Compound & Symmetry & Theory & Density of states at the Fermi level [per eV per atom] \\
\hline
ZnZr7 & Fm-3m, no. 225 & r2SCAN meta-GGA & 1.59 \\
AuCu2Ge & Pnma, no. 62 & r2SCAN meta-GGA & 0.26 \\
Ba6As2ON & P21/c, no. 14 & r2SCAN+rVV10 & 0.42 \\
Pd12ZnBi3 & P4/mmm & r2SCAN meta-GGA & 0.25 \\
FeCeGe3 & I4mm, no. 107 & r2SCAN meta-GGA & 0.50 \\
Bi4I & C2/m, no. 12 & r2SCAN+rVV10 & 0.28 \\
Y2Ni4Ge3P & P4mm & r2SCAN meta-GGA & 0.53 \\
In5YLa4 & P4/mmm, no. 123 & r2SCAN meta-GGA & 0.43 \\
In2La & Fd-3m, no. 227 & r2SCAN meta-GGA & 0.66 \\
FeMnGe & P-3m1, no. 164 & r2SCAN meta-GGA & 0.57 \\
Al2Mo2Hf & P4/mbm, no. 127 & r2SCAN meta-GGA & 0.31 \\
Zn2Pt5Pd2 & C2/m, no. 12 & r2SCAN meta-GGA & 0.82 \\
In3ZnY3Ge2 & P-62m, no. 189 & r2SCAN meta-GGA & 0.36 \\
NiCoLa2 & R3m, no. 160 & r2SCAN+rVV10 & 0.91 \\
Co3Zn5 & Cmmm & r2SCAN meta-GGA & 0.29 \\
Au3CuPd12 & P4/mmm, no. 123 & r2SCAN meta-GGA & 1.07 \\
BaK8Te6 & I-42m, no. 121 & r2SCAN+rVV10 & 0.30 \\
Zn3Ga2Sn & C2/m & r2SCAN meta-GGA & 0.37 \\
In2AuLa & Cmcm, no. 63 & r2SCAN meta-GGA & 0.43 \\
La3NTeSe & P21/m, no. 11 & r2SCAN+rVV10 & 0.33 \\
ZnPt7Ge2 & I4/mmm, no. 139 & r2SCAN meta-GGA & 0.47 \\
AgAu2Te4 & I41/a & r2SCAN+rVV10 & 0.41 \\
CsTi5Te8 & C2/m & r2SCAN+rVV10 & 0.38 \\
Ti4Mo3Ni & Pmmm & r2SCAN meta-GGA & 1.09 \\